DFT results

Task: estimate the r²SCAN+D3(BJ) result for Mo2W2SSe7 (No. 6).
Answer: unit-cell parameter a 5.689 Å, lattice parameter b 3.285 Å and unit-cell parameter c 12.97 Å

Q: What does r2SCAN give for Hg substituting for Cd in PbCdLi2 (No. 225) (site fraction 1/8)?
A: The unit-cell parameter a is 6.789 Å, the average of the 8 shortest interatomic distances from the doping site is 2.897 Å and the atomic volume change ΔΩ/Ω0 is -0.257 %.

Task: estimate the PBE+D3(BJ) result for Cl substituting for S (next to 3 Sn) in SnTiS4 (No. 164) (Cl doping level: 6.25%).
Answer: unit-cell parameter a 3.535 Å, unit-cell parameter c 11.31 Å, average of the 3 shortest interatomic distances from the doping site 2.702 Å and atomic volume change ΔΩ/Ω0 -0.137 %

Task: estimate the r2SCAN result for Te substituting for As (next to 3 Al and 1 Ga) in AlGa2As2Sb (No. 156) (site fraction 1/8).
Answer: unit-cell parameter a 4.173 Å, unit-cell parameter c 10.18 Å, average of the 4 shortest interatomic distances from the doping site 2.748 Å and atomic volume change ΔΩ/Ω0 3.275 %

Task: estimate the PBE+D3(BJ) result for Sb substituting for Nb in WNbS4 (No. 187) (site fraction 1/4).
Answer: unit-cell parameter a 3.261 Å, unit-cell parameter c 12.03 Å, average of the 6 shortest interatomic distances from the doping site 2.588 Å and atomic volume change ΔΩ/Ω0 2.699 %

Q: What does PBEsol give for AlCdTi4C2 (No. 187)?
A: The unit-cell parameter a is 3.049 Å, the unit-cell parameter c is 13.99 Å, the ρ is 5.233 g/cm^3, the mean NN distance is 2.305 Å and the shortest interatomic distance is 2.085 Å.

Q: What does r2SCAN give for Sn substituting for Al (next to 6 Al and 6 Cu) in η2-CuAl (Sn doping level: 20%)?
A: The unit-cell parameter a is 12.36 Å, the lattice parameter b is 4.114 Å, the unit-cell parameter c is 7.047 Å, the average of the 12 shortest interatomic distances from the doping site is 2.811 Å and the atomic volume change ΔΩ/Ω0 is 6.605 %.

Task: estimate the PBE+D3(BJ) result for Cr substituting for Mo (site 1 of 3) in Mo3WS4Se4 (No. 156) (site fraction 1/9) (remark: doubtful).
Answer: unit-cell parameter a 3.204 Å, unit-cell parameter c 24.85 Å, average of the 6 shortest interatomic distances from the doping site 2.434 Å and atomic volume change ΔΩ/Ω0 -0.580 %

Task: estimate the PBEsol result for Ge substituting for Si in TiSi (No. 65) (doped with 12.5% germanium and biaxially strained by +1.2% in the (100) plane).
Answer: unit-cell parameter a 3.595 Å, lattice parameter b 4.176 Å, unit-cell parameter c 3.831 Å, average of the 12 shortest interatomic distances from the doping site 2.760 Å and atomic volume change ΔΩ/Ω0 0.667 %

Task: estimate the r2SCAN result for HfZr3CN3 (R3m).
Answer: unit-cell parameter a 3.253 Å and unit-cell parameter c 31.93 Å

Q: What does r2SCAN give for Ge3SiO8 (P2/m)?
A: The unit-cell parameter a is 4.354 Å, the lattice parameter b is 2.827 Å, the unit-cell parameter c is 8.726 Å and the conventional unit-cell parameter β is 90.36 deg.

Task: estimate the PBE result for As substituting for C (site 4 of 5) in SnSi4C5 (No. 160) (site fraction 1/15).
Answer: unit-cell parameter a 3.241 Å, unit-cell parameter c 40.04 Å, average of the 4 shortest interatomic distances from the doping site 2.290 Å and atomic volume change ΔΩ/Ω0 4.658 %

Task: estimate the PBE result for 4H-SiC (biaxially strained by -1% in the (0001) plane).
Answer: unit-cell parameter a 3.063 Å and unit-cell parameter c 10.15 Å
Experiment gives unstrained SiC (4H, P63mc) a = 3.07 Å (300 K).

Task: estimate the PBE result for As substituting for Se (site 1 of 3) in Mg4TeSe3 (R3m) (under -3% of biaxial strain in the (0001) plane (on the ordered crystal's own axes), 1 in 12).
Answer: unit-cell parameter a 4.197 Å, unit-cell parameter c 43.76 Å, average of the 4 shortest interatomic distances from the doping site 2.556 Å and atomic volume change ΔΩ/Ω0 0.695 %

Q: What does r2SCAN give for SnSiO4 (No. 150) (remark: doubtful)?
A: The unit-cell parameter a is 5.299 Å.

Q: What does r2SCAN give for Al4AsSb3 (No. 160)?
A: The unit-cell parameter a is 4.282 Å, the unit-cell parameter c is 41.98 Å, the ρ is 4.096 g/cm^3, the mean NN distance is 2.591 Å and the shortest interatomic distance is 2.469 Å.

Task: estimate the r2SCAN result for As substituting for S (site 2 of 3) in Sn2S3Se (Imm2) (1 in 12).
Answer: unit-cell parameter a 7.430 Å, lattice parameter b 7.473 Å, unit-cell parameter c 10.67 Å, average of the 3 shortest interatomic distances from the doping site 2.728 Å and atomic volume change ΔΩ/Ω0 0.499 %

Q: What does PBE give for hexagonal Na3P (No. 194)?
A: The unit-cell parameter a is 4.962 Å and the unit-cell parameter c is 8.834 Å.
When Na3P (P63/mmc) is measured, a = 4.98, c = 8.8 Å (Na3As type).

Q: What does PBEsol give for AlCuTi2 (No. 65)?
A: The unit-cell parameter a is 5.324 Å, the lattice parameter b is 7.735 Å and the unit-cell parameter c is 2.867 Å.

Q: What does PBEsol give for Ga substituting for Ni (next to 9 Al, 1 Cu and 4 Ni) in Ni2CuAl3 (P4mm) (1 in 8)?
A: The unit-cell parameter a is 3.110 Å, the unit-cell parameter c is 7.866 Å, the average of the 14 shortest interatomic distances from the doping site is 2.819 Å and the atomic volume change ΔΩ/Ω0 is 2.641 %.

Task: estimate the r2SCAN result for MgNa2Se2 (No. 72).
Answer: unit-cell parameter a 7.001 Å, lattice parameter b 11.38 Å and unit-cell parameter c 6.321 Å

Q: What does PBE give for NbWO4 (No. 113)?
A: The unit-cell parameter a is 4.968 Å, the unit-cell parameter c is 5.705 Å, the ρ is 8.038 g/cm^3, the mean NN distance is 2.013 Å and the average distance from Nb to its 6 nearest neighbors is 2.091 Å.

Q: What does PBEsol give for CdZnSSe (R3m)?
A: The unit-cell parameter a is 4.016 Å, the unit-cell parameter c is 20.13 Å, the ρ is 5.119 g/cm^3, the mean NN distance is 2.438 Å and the shortest interatomic distance is 2.409 Å.

Task: estimate the PBEsol result for Sn3Ge3N8 (Pm).
Answer: unit-cell parameter a 8.161 Å, lattice parameter b 3.255 Å and unit-cell parameter c 8.323 Å

Task: estimate the PBEsol result for ZnN2H4Se (P21).
Answer: unit-cell parameter a 3.872 Å, lattice parameter b 6.386 Å and unit-cell parameter c 7.209 Å

Task: estimate the PBE+D3(BJ) result for P substituting for S in Ga2SeS (No. 186) (-1.5% biaxial strain in the (0001) plane, 1/8 doping).
Answer: unit-cell parameter a 3.625 Å, unit-cell parameter c 15.55 Å, average of the 3 shortest interatomic distances from the doping site 2.307 Å and atomic volume change ΔΩ/Ω0 -1.941 %

Task: estimate the PBEsol result for Sb substituting for Si in Au2LaSi2 (No. 139) (-1% biaxial strain in the (001) plane, 1/10 doping).
Answer: unit-cell parameter a 4.275 Å, unit-cell parameter c 10.49 Å, average of the 5 shortest interatomic distances from the doping site 2.757 Å and atomic volume change ΔΩ/Ω0 1.807 %

Task: estimate the PBE result for F substituting for O (next to 3 In and 1 Zn) in ZnGaInO4 (No. 160) (site fraction 1/16).
Answer: unit-cell parameter a 3.382 Å, unit-cell parameter c 26.31 Å, average of the 4 shortest interatomic distances from the doping site 2.325 Å and atomic volume change ΔΩ/Ω0 2.350 %

Task: estimate the rev-vdW-DF2 result for GaCCl (No. 164).
Answer: unit-cell parameter a 3.316 Å, unit-cell parameter c 9.754 Å, ρ 4.189 g/cm^3, mean NN distance 2.015 Å and mean spacing of neighbouring layers 9.754 Å

Task: estimate the rev-vdW-DF2 result for Sb substituting for Se in MoWSeTe3 (No. 156) (site fraction 1/4).
Answer: unit-cell parameter a 3.502 Å, unit-cell parameter c 13.66 Å, average of the 3 shortest interatomic distances from the doping site 2.742 Å and atomic volume change ΔΩ/Ω0 0.406 %

Q: What does PBEsol give for AlGaP2 (No. 1)?
A: The unit-cell parameter a is 3.858 Å, the lattice parameter b is 6.679 Å and the unit-cell parameter c is 6.681 Å.

Q: What does rev-vdW-DF2 give for SnPbO2 (No. 129) (biaxially strained by +1.6% in the (001) plane)?
A: The unit-cell parameter a is 3.994 Å and the unit-cell parameter c is 9.827 Å.